Calculated properties

Crystal & System & Functional & Remark & Result \\
\hline
Si-Si scission by OH⁻(aq) (Si model cluster: Si(SiH₃)(OH)₂-SiH₃) & 3 further explicit waters, etchant at 1 mol/L, associative path & DLPNO-CCSD(T)/CBS//B3LYP-D4 plus ωB97M-V/SMD solvation & this method missed its lab check; the change with temperature is unreliable & log10(k_Eyring/s⁻¹) per bond at 80 °C with 1 mol/L etchant 5.1 \\
aqueous cleavage of the Sn-O bond of Sn(OH)3-OSn(OH)2CH3 (a cluster model of a tin-oxo resist) by H2O2 (keeping its O-O bond) & 3 further explicit waters, etchant at 1 mol/L, a path on which the metal first binds the new group & PBE0-D3(BJ)/SMD//B3LYP-D4 & this method missed its lab check; the change with temperature is unreliable; rough, as its top isn't a saddle; the metal has fewer neighbors than in many solids, so may react far more easily than its film; the metal may hold too few waters; ωB97M-V's barriers on metals are below measured ones; forms with a further bridge, which can be much lower, were left out & log10(k_Eyring/s⁻¹) per bond at 80 °C with 1 mol/L etchant 6.5 \\
the aqueous cleavage of the Ta-N bond of TaO(OH)2-NHTaO(OH)2 (a cluster model of the oxidised surface of a nitride of Ta) by HF with H3O⁺ & 3 further explicit waters, etchant at 1 mol/L, its parts already together, a path on which the metal first binds the new group & PBE0-D3(BJ)/SMD//B3LYP-D4 & this method missed its lab check; the change with temperature is unreliable; the metal has fewer neighbors than in many solids, so may react far more easily than its film; the metal may hold too few waters; ωB97M-V's barriers on metals are below measured ones; forms with a further bridge, which can be much lower, were left out & log10 k (Eyring, per bond, k in s⁻¹, 80 °C, 1 M preassociated etchant) 5.4 \\
peracetic acid (PAA) oxidation of the Si–Si bond of the Si model cluster Si(OH)₃–SiH₃ in aqueous solution & 3 further explicit waters, etchant at 1 mol/L, multistep oxidation & PBE0-D3(BJ)/SMD//B3LYP-D4 & this method missed its lab check; the change with temperature is unreliable & log10(k_Eyring/s⁻¹) per bond at 80 °C with 1 mol/L etchant -1.0 \\
the aqueous cleavage of the Si-C bond of Si(OH)3-CH2SiH3 (a cluster model of SiC or SiCO) by OH⁻ & 6 further explicit waters, etchant at 1 mol/L, associative path & r²SCAN-D4/SMD//B3LYP-D4 & this method missed its lab check; the change with temperature is unreliable; B3LYP-D4 and ωB97M-V disagree, so the saddle may be misplaced & log10(k_Eyring/s⁻¹) per bond at 80 °C with 1 mol/L etchant -4.1 \\
Ge–N bond scission by H₃PO₄(aq) in the Ge(OH)₃-NHGe(OH)₃ cluster model of an oxidized Ge nitride surface & 3 further explicit waters, etchant at 1 mol/L, associative path & PBE0-D3(BJ)/SMD//B3LYP-D4 & this method missed its lab check; the change with temperature is unreliable & log10(k_Eyring/s⁻¹) per bond at 80 °C with 1 mol/L etchant 9.7; log10(k_Eyring/s⁻¹) per bond at 160 °C with 1 mol/L etchant 7.9 \\
aqueous oxidation of the Si-Sb bond of SiH2(OH)-SbH2 (a cluster model of antimony-doped silicon) by H2O2 & 3 further explicit waters, etchant at 1 mol/L, multistep oxidation & DLPNO-CCSD(T)/CBS//B3LYP-D4 plus ωB97M-V/SMD solvation & this method missed its lab check; the change with temperature is unreliable & log10(k_Eyring/s⁻¹) per bond at 80 °C with 1 mol/L etchant -1.7 \\
reaction in water of the NH₂O⁻ anion with the silicon nitride model compound Si(NH₂)₂F-NHSiH₃ to break the Si–N bond & 3 further explicit waters, etchant at 1 mol/L, associative path & PBE0-D3(BJ)/SMD//B3LYP-D4 & this method missed its lab check; the change with temperature is unreliable; probably overstates the barrier, as another protonated group would leave first; ωB97M-V's Si-N barriers are far below those from measured etch rates & log10(k_Eyring/s⁻¹) per bond at 80 °C with 1 mol/L etchant 3.5 \\
H₃PO₄-assisted hydrolysis of the Si-F bond of Si(SiH₃)₃-F (cluster model of halogen-etched Si) in water & 3 further explicit waters, etchant at 1 mol/L, direct path with no adduct & ωB97M-V/C-PCM//B3LYP-D4 & this method missed its lab check; the change with temperature is unreliable & log10(k_Eyring/s⁻¹) per bond at 80 °C with 1 mol/L etchant -1.2; log10(k_Eyring/s⁻¹) per bond at 160 °C with 1 mol/L etchant -0.5 \\
the aqueous cleavage of the Si-O bond of Si(OH)2-O in the ring Si(OH)2O(SiH2O)3 (a cluster model of SiO2) by F⁻ & 3 further explicit waters, etchant at 1 mol/L, associative path & r²SCAN-D4/SMD//B3LYP-D4 & this method missed its lab check; the change with temperature is unreliable & log10(k_Eyring/s⁻¹) per bond at 80 °C with 1 mol/L etchant 3.6 \\
reaction in water of the HF₂⁻ anion with the silicon nitride model compound SiF₃-NHSiH₃ to break the Si–N bond & 3 further explicit waters, etchant at 1 mol/L, associative path & r²SCAN-D4/SMD//B3LYP-D4 & this method missed its lab check; the change with temperature is unreliable; ωB97M-V's Si-N barriers are far below those from measured etch rates & log10(k_Eyring/s⁻¹) per bond at 80 °C with 1 mol/L etchant 8.3 \\
HO₂⁻-mediated Si–H bond oxidation of the Si model cluster SiH(SiH₃)₂–H in water & 1 further explicit water, etchant at 1 mol/L, multistep oxidation & r²SCAN-D4/SMD//B3LYP-D4 & this method missed its lab check; the change with temperature is unreliable; with so few waters the separated reactants lie too high, so the etchant seems too reactive & log10(k_Eyring/s⁻¹) per bond at 80 °C with 1 mol/L etchant 8.1 \\